Computed values

VNb (Pm-3m) / PET-OMat-S (machine-learned potential) (remark: doubtful: the cell and its end members may not have kept one structure) / ΔE_mix vs. Im-3m V and Im-3m Nb: 63.69 meV/atom